Task: estimate the vdW-DF2 result for MeSH adsorbed on Ir(111), with a quarter layer of O in fcc hollows (2×2) (molecular adsorbate, areal density 0.98 nm⁻²).
Answer: shortest bond from adsorbate S to surface Ir 2.45 Å